Calculated properties

Crystal & Case & Method & Remark & Result \\
\hline
otherwise H-passivated Si(001)-2×1 surface & reaction SiH2Cl* + H* → SiH2* + HCl(g) (elimination from an adsorbed fragment; the group's Cl leaves with the other site's H, and its Si atom bonds to that site) at the two atoms of one dimer (Si-SiH2Cl and Si-H), lateral cell area of 2.36 nm² & r2SCAN+rVV10 & not checked against measurements & activation energy relative to the initial point of the path 2.59 eV; barrier for the back reaction of the adsorbed products 0.64 eV \\
a-SiO$_2$ (4.1 OH/nm²) & reaction OH* + OctSH → C8H17S* + H2O (OctSH = 1-octanethiol), slab cell with a surface area of 2.90 nm² & rev-vdW-DF2//r2SCAN+rVV10 & r2SCAN+rVV10 missed its lab check on barriers; one patch of a glass that a learned potential made; the slab has a lower form & activation energy E$_a$ referenced to the adsorbed state 1.66 eV; saddle-point energy relative to the isolated reactants 0.66 eV \\